DFT results

Sc3PtIn3Ge2 (P-62m) / r²SCAN / average QTAIM charge of Sc 1.50 e / average QTAIM charge of Pt -1.77 e / average QTAIM charge of In 0.10 e / average QTAIM charge of Ge -1.52 e
monoclinic NbRbI6 (C2/c) / r2SCAN+rVV10 / per-atom electron population of the occupied Rb(4p) states 6.0 / rubidium 4p band centre (filled states only, valence band top at zero) -10.66 eV / per-atom electron population of the occupied Nb(4d) states 3.9 / per-atom electron population of the occupied I(5p) states 5.2 / iodine 5p band centre (filled states only, valence band top at zero) -1.91 eV